r2SCAN gives PdPtCuSn (F-43m) a states at Fermi level with spin-orbit coupling of 0.38 per eV per atom. r²SCAN+U gives Li2MgCrF6 (P1) an electron density of states mass of 16 m_e, an effective density of conduction states at 300 K of 1.5e+21 per cm³, a distance to the next conduction band of its spin of 1.11 eV, a distance to the conduction bottom of the other spin of 1.09 eV, a hole mass of 24 m_e and a hole density of states mass of 15 m_e. r2SCAN predicts that the 119Sn Mössbauer spectrum of Yb5Sn3 (I4/mcm) has a mean isomer shift against CaSnO3 or SnO2 of 1.81 mm/s. r2SCAN predicts that Zr2V2Co15 (R-3m) has a site moments (Zr) of -0.39 μB and a site moments (V) of -0.46 μB. r2SCAN gives ScNi2Zn (Fm-3m) a volume of 13.4 Å³ per atom. r²SCAN+rVV10 predicts that C4H14N2O6S2Zn (C2/c) has a hole mass (at 16° from [101]) of 3.9 m_e, a hole mass (at 24° from [10−1]) of 14 m_e and a hole mass (along b) of 45 m_e. r2SCAN gives Ca2TiPt4Si3 (P-4m2) a calculated band gap of 0.00 eV. r²SCAN shifted to the HSE06 gap gives hambergite (Be2(BO3)(OH)) a refractive index at 589 nm (along a) of 1.61, a refractive index at 589 nm (along b) of 1.55 and a refractive index at 589 nm (along c) of 1.58. In experiments on it, the refractive index is 1.587 (hambergite, at 589 nm, mean of principal indices) and the refractive index is 1.59 (hambergite, at 589 nm, mean refractive index). r²SCAN+rVV10 shifted to the HSE06 gap gives C8H10CuNS (R3) an onset of direct absorption at 1 per μm of 3.65 eV, a calculated onset above band gap of 0.20 eV, an onset of direct absorption at 10 per μm of 4.19 eV, a direct absorption at 589 nm of 0.00 per μm and an efficiency of an ideal solar cell 0.5 μm thick by direct absorption of 0.7 %. r²SCAN+U gives Tutton salt Cs2Co(SO4)2·6H2O an elastic constant (C11) of 41.3 GPa, an elastic constant (C12) of 19.6 GPa, an elastic constant (C13) of 24.5 GPa, an elastic constant (C22) of 46.4 GPa, an elastic constant (C23) of 15.0 GPa and an elastic constant (C33) of 42.9 GPa. r2SCAN predicts that Zr3Co (Cmcm) has a formation energy of -0.14 eV per atom. r²SCAN+rVV10 gives AlRhCl6 (C2) an electron mass (at 4° from [101]) of 2.2 m_e, an electron mass (along b) of 5.5 m_e and an electron mass (at 6° from [10−1]) of 22 m_e. r2SCAN gives Au5Si2Bi2 (P-1) a width of hyperbolic range of 0.00 eV and a mean interband ε2 from 800 to 2500 nm of 45. r²SCAN + spin-orbit coupling predicts that RaPtTeO6 (P312) has a valence spin splitting of 200 meV and a conduction spin splitting of 100 meV. HSE06 predicts that Nb3VS6 (P6322) has a calculated least direct gap of 0.17 eV. r2SCAN gives Zr3RuCu2 (P4/mmm) a calculated band gap of 0.00 eV. r²SCAN shifted to the HSE06 gap gives CoGa2S4 (I-4) a refractive index at long wavelengths of 2.33, an electronic permittivity of 5.43, a refractive index at 589 nm of 2.44, a birefringence at long wavelengths of 0.030, a birefringence at 589 nm of 0.043 and a Abbe number of 15. r2SCAN gives MgIrIn (Pmmm) a colour CIELAB (L*) of 67, a colour CIELAB (a*) of 1, a colour CIELAB (b*) of 11 and a colour CIELAB (C*) of 11. r2SCAN gives Ca3PdN (Pmma) a mean Bader basin volume (Ca) of 15.9 Å³, a mean Bader basin volume (Pd) of 40.6 Å³ and a mean Bader basin volume (N) of 21.1 Å³. r2SCAN predicts that LiPt3B (P-62m) has a plasma frequency of 5.07 eV, a rms Fermi velocity of 6.42 ×10⁵ m/s, a resistivity times mean free path of 13.3 ×10⁻¹⁶ Ω m², a lowest plasma frequency of 3.38 eV, a highest plasma frequency of 7.36 eV and a resistivity times mean free path along best axis of 6.26 ×10⁻¹⁶ Ω m². r²SCAN+U gives LiNiAcF6 (P312) a quadrupole coupling size (Ni) of 0.873 MHz, a highest NQR line (Ni) of 0.436 MHz, a field gradient Vzz (Ac) of -16.6 ×10²¹ V/m², a field gradient's asymmetry (Ac) of 0.00, a field gradient Vzz (F) of 4.78 ×10²¹ V/m² and a field gradient's asymmetry (F) of 0.28. r²SCAN+U predicts that CaMn2(P2O7)2 (P1) has a mean Bader charge (Ca) of 1.68 e, a mean Bader charge (Mn) of 1.97 e, a mean Bader charge (P) of 3.89 e and a mean Bader charge (O) of -1.51 e. r2SCAN gives VNiSb2 (Pnma) a mean Bader charge (V) of 0.94 e, a mean Bader charge (Ni) of -0.31 e and a mean Bader charge (Sb) of -0.31 e. r2SCAN gives Ni8P (I4/mmm) a log moment slope with log volume of 1.58 and a hydrostatic bulk modulus of 219 GPa.